First-principles data

According to GGA-PBEsol, Te substituting for Sb in Hf4CoIr3Sb4 (P-43m) (1 in 8) has a substitution energy of 1.2 eV.
According to r²SCAN, the Sb_Ge defect in W2GeSi3 (No. 10) (sublattice concentration 1/4) has a substitution energy of 1.8 eV.
At the GGA-PBE level, the Al_Co defect in CoGa2O4 (cobalt gallium oxide) (No. 141) (sublattice concentration 1/4) shows a substitution energy of -3.6 eV.
At the GGA-PBE level, the C_N defect in rock-salt ScN (sublattice concentration 1/16) shows a substitution energy of 3.8 eV.